First-principles data

- low-density amorphous structure of InGaZnO$_4$ at 4.75 grams per cubic centimetre, O atom (neighbours Zn at 1.83 Å (which has 3 O), In at 2.16 Å (5 O), In at 2.21 Å (5 O); 3.89 Å from the defect) at an O vacancy (charge +1; the missing O was bonded to 3 In and 1 Ga; nearest metals In at 2.3 Å, Ga at 2.3 Å, In at 2.4 Å, In at 2.5 Å and In at 3.6 Å): r²SCAN (remark: a learned potential made the glass; this form is never the stable one in HSE06) N$_s$↑ − N$_s$↓ in the atom's PAW sphere 0.004 electrons, on-site p spin magnetisation within the PAW radius 0.071 electrons